Computed values

We ran r2SCAN with HSE06 band edges on AlGa on Al₂O₃ (remark: a learned potential made the glass; doubtful) and found that its Schottky barrier to the valence band is 4.60 eV.
We ran HSE06 + spin-orbit coupling on In0.8125Ga0.1875As/In0.6875Al0.125Ga0.1875As0.5P0.5 on InP(001) and found that its band offset CBM(In₀.₆₈₇₅Al₀.₁₂₅Ga₀.₁₈₇₅As₀.₅P₀.₅) − CBM(In₀.₈₁₂₅Ga₀.₁₈₇₅As) is 0.411 eV, its band offset VBM(In₀.₈₁₂₅Ga₀.₁₈₇₅As) − VBM(In₀.₆₈₇₅Al₀.₁₂₅Ga₀.₁₈₇₅As₀.₅P₀.₅) is 0.337 eV, its computed band gap E_g of In₀.₈₁₂₅Ga₀.₁₈₇₅As is 0.421 eV and its computed band gap E_g of In₀.₆₈₇₅Al₀.₁₂₅Ga₀.₁₈₇₅As₀.₅P₀.₅ is 1.17 eV.
When Pm-3n V3Si(111) on P6/mmm LaCu2(0001) is calculated with r2SCAN+rVV10, the work of interfacial separation is 3.63 J/m^2, the minimum distance across the interface d_min is 2.36 Å and the work function difference (V₃Si minus LaCu₂) is -0.436 eV.
We ran r2SCAN on Co3 In1 Sn2 (P-6m2) and found that its D_calc is 8.51 g/cm^3, its energy above the convex hull of competing phases is 59 meV/atom, its cohesive energy (E_coh) is 3.79 eV per atom and its N(E_F) is 0.36 per eV per atom.